With transition-state theory on RPBE-D3(0) on r²SCAN+rVV10 geometries, we obtain for HCl/porous graphene (one molecule, free-standing sheet, one C6 ring removed, 6 rim atoms with one H each) (remark: not checked against measurements; rough, by a factor of ten or more; no tunnelling) a log10 of the number of permeation-barrier crossings per pore per second from feed gas at 1 bar and 25 °C of -32.4 and a log10 of the number of permeation-barrier crossings per pore per second from feed gas at 1 bar and 400 °C of -11.8.